According to WC, Mg3Cd2BeS3Te3 (space group Cm, no. 8) has a mixing energy relative to Cd5BeS3Te3 and Mg5BeS3Te3 in the Cm structure of 29.34 meV atom⁻¹.